DFT results

We ran r2SCAN molecular dynamics on the recoil ejection of SiH from the surface of (0001) surface of 4H-SiC with every top-layer Si capped by a single H (13.21 eV of recoil energy imparted along the outward normal to the entire SiH moiety, attached via 3 Si–C bonds with its Si lying 1.49 Å beneath the topmost atom, 0.98 nm² simulation cell, 0 K, single run) and found that its vertical displacement of SiH at 5.9 fs is 0.54 Å, its vertical displacement of SiH at 12.59 fs is 1.06 Å, its vertical displacement of SiH at 21.03 fs is 1.54 Å, its vertical displacement of SiH at 34.53 fs is 2.02 Å, its vertical displacement of SiH at 54.03 fs is 2.51 Å and its vertical displacement of SiH at 76.53 fs is 3.01 Å.